Task: estimate the PET-OMat-S (machine-learned potential) result for SrLi2Au2Al2 in R-3m, No. 166.
Answer: lowest optical phonon at the zone centre (negative if imaginary) 34.29 cm⁻¹

Task: estimate the PET-OMat-S+D3(BJ) (machine-learned potential) result for C2H6Zn in P2_1/c, No. 14 (at a pressure of 8 GPa).
Answer: lowest optical phonon at the zone centre (negative if imaginary) 77.84 cm⁻¹